Computed values

ordered Hg0.75Cd0.25S in I-42m by r²SCAN+rVV10 (remark: may be too low, without LO-TO splitting) → highest lattice vibrational frequency 297 cm^-1
CuFe2Rh3S8 (copper iron rhodium sulfide) in R3m by DFT-r2SCAN (remark: may be too low, without LO-TO splitting) → highest lattice vibrational frequency 409 cm^-1